Calculations on a Pca2_1 HfO<sub>2</sub> (001) slab in vacuum (2 cation layers) (c as polar axis, both surfaces F-substituted, each with 2 × (2 F for one O) per 26 Å², P+ and P− faces as cut) with one-shot HSE06 on r2SCAN+rVV10 orbitals and geometries (remark: not checked against measurements; the film left that phase as it relaxed, and what it became depends on the search; the k-mesh can miss a band edge) yield an ionisation energy E<sub>I</sub> on the P+ side of 8.61 eV, an ionisation potential at the negatively polarised face of 8.60 eV, an electron affinity χ of the positively poled surface of 2.00 eV, a P− surface electron affinity of 2.00 eV and a computed energy gap (counting any surface states) of 6.60 eV.

Calculations on a Pca2_1 Hf<sub>0.5</sub>Zr<sub>0.5</sub>O<sub>2</sub> (110) slab in vacuum (8 cation layers) (spontaneous polarization along c, Hf/Zr/Hf/Zr plane sequence, bare slab) with r2SCAN+rVV10 (remark: not checked against measurements; the k-mesh can miss a band edge) yield an ionisation energy (mean of both faces) of 5.84 eV, an electron affinity averaged over both surfaces of 1.82 eV and a computed energy gap (counting any surface states) of 4.02 eV.

With one-shot HSE06 on r2SCAN+rVV10 orbitals and geometries, we obtain for a freestanding ZrO<sub>2</sub> membrane with (100) faces and 8 cation layers, derived from the tetragonal P42/nmc polymorph (indexed with a = 3.6 Å, b = 3.6 Å, c = 5.2 Å, (1×2) surface cell, unpassivated) (remark: not checked against measurements; it may have no barrier to the lower form; only metastable; the k-mesh can miss a band edge) an ionization energy (IE) on the side with the higher vacuum energy of 6.92 eV, an ionization energy of the surface with the lower vacuum level of 6.51 eV, an E<sub>vac</sub> − E<sub>CBM</sub> at the surface with the higher vacuum level of 2.22 eV, an electron affinity (EA) on the lower-vacuum-level side of 1.81 eV and a computed energy gap (counting any surface states) of 4.70 eV.